First-principles data

With one-shot HSE06 on r²SCAN+rVV10 orbitals and geometries, we obtain for a slab model of the monoclinic HfO2 (111) surface (P21/c, free-standing, 5 cation layers) (with 4 HF taken up on each face per 49 Å² cell) (remark: not checked against measurements; sensitive to the arrangement of H; the k-mesh can miss a band edge) an electron affinity (EA) based on the bulk conduction band edge, averaged over the top and bottom surfaces of 2.82 eV.